First-principles data

Q: What does r²SCAN give for La4Au (I4/mmm)?
A: The real part of the dielectric function at 633 nm is -6.0 and the imaginary permittivity ε″ at 633 nm is 22.